DFT results

orthorhombic antipolar HfO₂ (space group No. 61, Pbca) containing calcium on 6.25% of its cation sites and charge-balancing oxygen vacancies on 3.12% of its O sites, +2% biaxial strain relative to the polar phase's (111) plane, lowest-energy orientation for this phase, one Hf₃₀Ca₂O₆₂ SQS cell | r²SCAN+rVV10 | CN_eff(Ca) 5.9 | mean bond distance of Ca to its bonded neighbours 2.337 angstrom | CN_eff(Hf) 6.6 | mean bond distance of Hf to its bonded neighbours 2.139 angstrom | CN_eff(O) 3.4 | mean bond distance of O to its bonded neighbours 2.143 angstrom
tetragonal (P42/nmc) HfO2 with Ca on 3.12% of the cation sites, compensating vacancies on 1.56% of the O sites and uncompensated vacancies on 1.56% of the O sites, stress-free, one quasi-random Hf31CaO62 cell | r²SCAN+rVV10 (remark: the tetragonal cell is distorted, and is tetragonal only on average) | CN_eff(Ca) 6.6 | mean bond distance of O to its bonded neighbours 2.136 angstrom